Calculated properties

PBEsol run on Cu2InGaO4 in P-3m1, +2% uniaxial strain along [0001], other dimensions held finished: mean electron mass = 0.44 electron masses
PBEsol run on ZnCdMg₄O₆ in P3̄m1 finished: mean electron mass = 0.36 electron masses
PBE run on calcium carbonate in Pnma finished: mean electron mass = 1.41 electron masses
PBE+D3(BJ) run on Al₂MgSiO₆ in P3̄m1 finished: mean electron mass = 0.47 electron masses
PBE run on In4Ga4P5As3 in Cm, -0.8% uniaxial strain along [010] (remark: doubtful: the gap is so narrow that the bands may be inverted) finished: mean electron mass = 0.03 electron masses
PBEsol run on beta-germanium nitride, uniaxial strain ∥ [0001]: -1.5% finished: mean electron mass = 0.24 electron masses
r2SCAN+D3(BJ) run on bromine trifluoride in Cmc2₁ finished: mean electron mass = 1.44 electron masses
PBE run on Cu₃K₃As₂ in R3̄m, (0001) in-plane biaxial strain of -3% finished: mean electron mass = 0.33 electron masses
LDA run on cesium lead bromide in Amm2, +2.4% strain along [010], no Poisson relaxation finished: mean electron mass = 0.21 electron masses
r2SCAN run on ordered Mg₂Ge₀.₅Si₀.₅O₄ in P3m1 finished: mean electron mass = 0.44 electron masses
PBEsol run on SnFeF₄ in Cmmm (remark: doubtful: the gap is so narrow that the bands may be inverted) finished: mean electron mass = 0.68 electron masses
BLYP run on ordered Sc₀.₄In₀.₄Ga₀.₂N in R3m finished: mean electron mass = 0.16 electron masses